Computed values

Crystal, Symmetry, Functional, Energy of formation [eV/atom], measured
Mn, "I-43m, cubic", r2SCAN, 0.12, "Mn (β, P4332): formation enthalpy 2 kJ/mol, or 0.021 eV/atom (298 K)"
Cu3 K1 Sb2, "C2/m, monoclinic", r2SCAN, -0.16, -